Simulation summary

According to HSE06@PBE, LiC (space group Immm) (at 2 GPa) has a computed energy gap of 4.57 eV.
According to HSE06 hybrid DFT, CdZnS2 (space group P3m1) has a computed energy gap of 2.58 eV.
According to WC, α-Mg3Sb2 (-1% axial strain in the [11-20] direction) (remark: doubtful: the gap is so narrow that the bands may be crossed or inverted) has a computed energy gap of 0.14 eV. Experiment gives unstrained Mg3Sb2 (P-3m1) a band gap of 0.82 eV (0 K).
At the DFT-LDA level, ZrInN2 (space group P4/nmm) (2 + 2 superlattice) shows a computed energy gap of 0.00 eV.